La4Zn3O9 (C2/c), element: O by r2SCAN meta-GGA -> surface oxygen vacancy formation energy 3.06 eV
Zr9C4O2 (C2/m), (20-3) surface by r2SCAN meta-GGA -> work function φ 3.44 eV